Calculated properties

With DFT (LDA), we obtain for a rhombohedral Bi(11-20) slab (#166) (9.2 Å film) (remark: doubtful) a DOS within ~0.2 eV of EF of 0.236 states/eV per atom.

Calculations on a Li2AgAl(110) slab (#216) (11.0 Å film) with DFT-PBEsol yield a DOS within ~0.2 eV of EF of 0.386 states/eV per atom.

With DFT-r2SCAN, we obtain for a LaFeSi(100) slab (#129) (4.0 Å film) (remark: doubtful) a DOS within ~0.2 eV of EF of 1.216 states/eV per atom.

With DFT-PBE, we obtain for a thin (110)-oriented layer of CoSi2 (about 9 Å thick, with Ti for the outermost Si) a DOS within ~0.2 eV of EF of 0.639 states/eV per atom and a largest single-site spin moment (m_max) of 0.002 Bohr magnetons.

Calculations on a thin (110)-oriented layer of WO2 (about 10 Å thick) with DFT-PBE yield a DOS within ~0.2 eV of EF of 0.357 states/eV per atom.

Calculations on a Ti2NbN3(001) slab (#139) (6.4 Å film) with DFT-r2SCAN yield a DOS within ~0.2 eV of EF of 0.328 states/eV per atom.

With DFT (LDA), we obtain for a Co6MoSi6(10-11) slab (#191) (11.0 Å film) a DOS within ~0.2 eV of EF of 0.765 states/eV per atom.

With DFT-PBE, we obtain for Co4HfZrSi4 (#12) a DOS within ~0.2 eV of EF of 0.554 states/eV per atom.

With PBE+D3(BJ), we obtain for a sheet of VCl3 (R-3) (2 layers) a DOS within ~0.2 eV of EF of 0.965 states/eV per atom, a spin polarisation in the vicinity of the Fermi level of 100 % and a largest single-site spin moment (m_max) of 1.851 Bohr magnetons.

With PBE+D3, we obtain for the (11-20) surface of Cu2SeBr (R3m) (3.9 Å film) a DOS within ~0.2 eV of EF of 1.013 states/eV per atom.

With DFT-r2SCAN, we obtain for a RuNiAl2(110) slab (#123) (4.2 Å film) a DOS within ~0.2 eV of EF of 0.744 states/eV per atom.

With DFT-PBE, we obtain for Hf4AuCu (#12) a DOS within ~0.2 eV of EF of 0.493 states/eV per atom.